1. beta-trisilicon tetranitride, Si-site Os (Os_Si), spin-1/2 center with charge +1, near-Cs symmetry: HSE06 total spin population on the N atoms 0.39 electrons, total spin population on the Os atoms 0.57 electrons, total spin population on the Si atoms 0.04 electrons